NaYF₄ (sodium yttrium fluoride) (R3̄m) by revTPSS (remark: doubtful) => hole effective mass (harmonic mean over directions) 2.250 m_0
alpha-zinc phosphide, -3% strain applied along the [110] axis by GGA-PBE (remark: doubtful: the gap is so narrow that the bands may be inverted) => hole effective mass (harmonic mean over directions) 0.187 m_0
AlYSc₂O₆ (R32) by GGA-PBE => hole effective mass (harmonic mean over directions) 0.795 m_0
rocksalt barium selenide, 1 GPa by GGA-PBE => hole effective mass (harmonic mean over directions) 0.472 m_0
KBiHf2O6 (Pmm2), +3% uniaxial strain along [010] by GGA-PBE (remark: doubtful) => hole effective mass (harmonic mean over directions) 1.819 m_0
Ba₄PbZr₅O₁₅ (Cmmm) by LDA (remark: doubtful) => hole effective mass (harmonic mean over directions) 1.315 m_0
AsNbO₄ (Pna2₁) by revPBE (remark: doubtful) => hole effective mass (harmonic mean over directions) 2.716 m_0
KSnP (P6₃mc) by r²SCAN => hole effective mass (harmonic mean over directions) 0.453 m_0, arithmetic mean of the Voigt and Reuss shear moduli 21.14 GPa, polycrystalline Young's modulus (Hill) 52.02 GPa, C11 70.51 GPa, C12 20.69 GPa
HfZr₂TiO₈ (C222), -3% axial strain along [100] at fixed cross-section by rev-vdW-DF2 (remark: doubtful) => hole effective mass (harmonic mean over directions) 2.892 m_0
3C-SiC (F-43m), +1.2% uniaxial strain along [001] by LDA => hole effective mass (harmonic mean over directions) 0.535 m_0; vs measured: unstrained SiC (3C, F-43m): hole mass 0.45 m_e
TaVO5 (P21/m), -3% uniaxial strain along [100] by GLLB-SC => hole effective mass (harmonic mean over directions) 2.259 m_0
Mo2TeS3 (Cm) by PBE+D3(BJ) => hole effective mass (harmonic mean over directions) 0.942 m_0
Na₂TaNbO₆ (Fm3̄m) by WC (remark: doubtful) => hole effective mass (harmonic mean over directions) 1.604 m_0
LiLaTi₂O₆ (P4/mmm) by GGA-PBE (remark: doubtful) => hole effective mass (harmonic mean over directions) 1.264 m_0
Sc2InAlO6 (R3) by LDA (remark: doubtful) => hole effective mass (harmonic mean over directions) 1.727 m_0
GeSi₂O₆ (C222) by PBE+D3(BJ) (remark: doubtful) => hole effective mass (harmonic mean over directions) 3.059 m_0
Hf₂ZrSiO₈ (Pmm2), in the Hf₂ZrTiO₈ lattice by GGA-PBE (remark: doubtful) => hole effective mass (harmonic mean over directions) 2.140 m_0
SnSe (tin monoselenide), 2D sheet by GGA-PBEsol => hole effective mass (harmonic mean over directions) 0.140 m_0
Ba2ZrPbO6 (P4/mmm) by GGA-PBE (remark: doubtful) => hole effective mass (harmonic mean over directions) 1.571 m_0
InBN₂ (R3m) by GGA-PBE => hole effective mass (harmonic mean over directions) 0.308 m_0
ZrPtS₄ (P2/m) by PBE+D3(BJ) => hole effective mass (harmonic mean over directions) 0.521 m_0
CdHgZn₃Te₅ (Cm), +2% strain applied along the [001] axis by PBE+D4 => hole effective mass (harmonic mean over directions) 0.114 m_0, elastic strain energy 1.248 meV atom⁻¹, uniaxial stress (tension positive) 0.653 GPa
SiO₂ (silicon dioxide) (Ama2), under biaxial strain of +2% in the (100) plane by WC => hole effective mass (harmonic mean over directions) 4.135 m_0, elastic strain energy 2.016 meV atom⁻¹, mean in-plane stress σ∥ (positive = tensile) 1.190 GPa
K2NaNb3S9 (P3m1) by GGA-PBE => hole effective mass (harmonic mean over directions) 0.686 m_0